Calculated properties

Formula, Space group, Case, Method, Remark, Result
a-InGaZnO (In:Ga:Zn = 1:3:6), -, "Zn atom (bonded to 4 O; 3.95 Å from the defect) at interstitial H (charge -1; as a hydroxyl; nearest metals Zn at 2.6 Å, Zn at 2.6 Å, Zn at 2.6 Å, Ga at 2.6 Å and Zn at 2.8 Å)", r²SCAN, "such values missed their lab check; a learned potential made the glass; it may ionize in a larger cell; metals trap two of the electrons, and in HSE06 such forms are almost never as stable as charge +1; includes a lasting rearrangement of the glass", ⁶⁷Zn quadrupolar coupling constant C_Q -25.5 MHz; EFG asymmetry parameter η 0.50
the product complex of the gas-phase abstraction ReF6 + CH3 → ReF5 + CH3F, -, triplet, ωB97X-D3(BJ) (ωB97X-V for some structures), -, "entropy with respect to the infinitely separated reactants (298 K, 1 bar) -117.2 J/(mol K)"
a single V adatom on Ni(111), -, -, RPBE, the same calculation in r2SCAN+rVV10 missed its lab check on barriers; functionals disagree on its spin, adatom migration barrier for hopping in the most favorable direction 0.078 eV
gaseous MnOCl2, -, name: dichlorooxomanganese, G0W0@ωB97X-D3(BJ)//ωB97X-D3(BJ), not checked against measurements, "negative of the energy of occupied level 7 relative to vacuum, counted from the highest, degenerate levels grouped 12.6 eV; negative of the energy of occupied level 8 relative to vacuum, counted from the highest, degenerate levels grouped 12.9 eV; negative of the energy of occupied level 9 relative to vacuum, counted from the highest, degenerate levels grouped 13.0 eV; negative of the energy of occupied level 10 relative to vacuum, counted from the highest, degenerate levels grouped 13.1 eV; negative of the energy of occupied level 11 relative to vacuum, counted from the highest, degenerate levels grouped 13.4 eV; negative of the energy of occupied level 12 relative to vacuum, counted from the highest, degenerate levels grouped 13.9 eV"
added Co atom in a-La2O3, -, "charge 0, mean over cells' lowest sites", HSE06 on r2SCAN geometries, not checked against measurements; a learned potential made the glass; charge or spin leaves the guest in some cells; the glass settled further in some cells; this method may prefer other sites, E_sol (ref. free Co atom) -2.36 eV
a-In-Ga-O (cation ratio In:Ga = 1:2), -, "In atom (bonded to 5 O; 2.89 Å from the defect) at an O vacancy holding one H (charge -1; as H on metal; the missing O was bonded to 1 In and 2 Ga; nearest metals Ga at 1.7 Å, Ga at 1.9 Å, In at 2.2 Å, In at 3.2 Å and Ga at 3.5 Å)", HSE06 on r2SCAN geometries, "such values missed their lab check, which had only other elements; a learned potential made the glass; the structure isn't a minimum in HSE06; metals trap two of the electrons, and in HSE06 such forms are almost never as stable as charge +1", indium-115 quadrupolar coupling C_Q -169 MHz
single N atom adsorbed on Ti(0001), -, -, transition-state theory on r2SCAN+rVV10 with PBEsol's prefactor, this method missed its lab check on barriers, jump rate per path along the easiest diffusion direction at 25 °C 140000 s⁻¹; jump rate per path along the easiest diffusion direction at 100 °C 5.1e+06 s⁻¹; jump rate per path along the easiest diffusion direction at 250 °C 3.2e+08 s⁻¹; jump rate per path along the easiest diffusion direction at 400 °C 3.2e+09 s⁻¹
gas-phase dissociative ionization e⁻ + CoCp(CO)(NMe3) → Co(CO)(NMe3) + Cp⁺ + 2 e⁻, -, -, B2GP-PLYP-D3(BJ)//ωB97X-D3(BJ), not checked against measurements; a ground state's spin is unsure; spin-contaminated; an electronic state is unsure, 0 K thermochemical threshold energy 11.02 eV
4H-SiC, P63mc, "O on C's site next to Sc on Si's site, 4H polytype, charge 0, spin 1/2, on the hexagonal site of C and the quasi-cubic site of Si, about C1 symmetry, nucleus: O with 2 Si at 1.73 Å and 1 Sc at 2.05 Å, part of the defect, 2.54 Å from the atom with the most spin", PBEsol on HSE06 geometries, -, ¹⁷O hyperfine coupling (Axx + Ayy + Azz)/3 -95.7 MHz; anisotropic ¹⁷O hyperfine coupling constant b (A∥ = a + 2b) -9.78 MHz; ¹⁷O CQ -4.90 MHz; site spin magnetisation (Voronoi-cell integration) 0.095 electrons
baddeleyite-type hafnium oxide, -, "vacancy-scandium pair (V_O–Sc_Hf), charge +2, spin 1/2, on the O site with 3 Hf at a mean 2.08 Å, about C1 symmetry, nucleus: Hf with 7 O at 2.04 to 2.31 Å, 2.31 Å from the atom with the most spin", DD-PBE0 on HSE06 geometries, the isotropic part lacks core polarization, ¹⁷⁷Hf isotropic hyperfine parameter a_iso -15.2 MHz; ¹⁷⁷Hf anisotropic hyperfine parameter b (A∥ = a + 2b) -0.48 MHz
a-In-Ga-O (cation ratio In:Ga = 3:1), -, "O atom (bonded to 3 In; 3.61 Å from the defect) at an O vacancy with one H 2.6 Å away (charge -1; as H on metal; the missing O was bonded to 3 In; the metals nearest to the vacant site are In at 1.6 Å, In at 2.2 Å, In at 2.5 Å, In at 2.8 Å and Ga at 3.0 Å)", r²SCAN, "such values missed their lab check; a learned potential made the glass; it may ionize in a larger cell; metals trap two of the electrons, and in HSE06 such forms are almost never as stable as charge +1", nuclear quadrupole coupling constant C_Q of ¹⁷O 4.43 MHz; EFG asymmetry parameter η 0.47
amorphous Ga-Zn oxide (Ga:Zn = 5:1), -, "Ga atom (bonded to 5 O at 1.87 to 1.95 Å), defect-free, quenched sample 7", r2SCAN with semicore states, such values missed their lab check; a learned potential made the glass, C_Q (e²qQ/h) of ⁷¹Ga 25.9 MHz